Calculated properties

Formula & Space group & Case & Theory & Remark & Result \\
\hline
Ag$_3$NbS$_4$ & P$\bar{4}$3m & valence-band holes & r2SCAN with spin–orbit coupling & - & Seebeck coefficient at 600 K (doping 1e+18 per cm³) 682 μV/K; Seebeck coefficient at 600 K (doping 1e+19 per cm³) 485 μV/K; Seebeck coefficient at 600 K (doping 1e+20 per cm³) 294 μV/K; Seebeck coefficient at 600 K (doping 1e+21 per cm³) 125 μV/K \\
CaAg$_2$MgF$_6$ & P2$_1$/c & electrons in the conduction band & r2SCAN with spin–orbit coupling & - & Seebeck coefficient at 900 K (doping 1e+18 per cm³) -552 μV/K; Seebeck coefficient at 900 K (doping 1e+19 per cm³) -355 μV/K; Seebeck coefficient at 900 K (doping 1e+20 per cm³) -170 μV/K \\
Heusler Ru$_2$VGa & - & - & r²SCAN & - & phonon energy below which half of the resistivity at 77 K lies 20 meV \\
CaP & P$\bar{6}$m2 & - & r²SCAN & - & strongest infrared line 291 cm-1; strongest infrared line's intensity 383 km/mol; total infrared intensity 723 km/mol; highest polar longitudinal frequency 349 cm-1 \\
KCr3S5 & C2/m & at 600 K & r²SCAN & - & median free path (heat carriers) 10 nm; median speed (heat carriers) 2.7 km/s; median lifetime (heat carriers) 3.8 ps \\
La3AlS6 & Cmc21 & at 600 K & r2SCAN+rVV10 & - & lattice thermal conductivity (a) 1.7 W/(m K); lattice thermal conductivity (b) 1.5 W/(m K); lattice thermal conductivity (c) 2.0 W/(m K) \\
VPt$_8$ & I4/mmm & for T = 300 K & r²SCAN & metallic, and in good metals electrons carry most of the heat; the lattice part leaves out scattering by electrons, so may be too high & lattice thermal conductivity 4.2 W/(m K); isotopically pure lattice thermal conductivity 4.2 W/(m K); lattice thermal conductivity in 100 nm grains 3.3 W/(m K); lattice thermal diffusivity 1.6 mm²/s; isochoric heat capacity 2.67 MJ/(m³ K); heat capacity weighted anharmonic linewidth percent of frequency 1.6 \\
ordered Mg$_{0.5}$Hg$_{0.5}$Te & P$\bar{4}$m2 & - & r2SCAN and r2SCAN+rVV10 & signs depend on the cell's orientation & Pockels coefficient (r51) 11.9 pm/V; Pockels coefficient (r13) 7.10 pm/V \\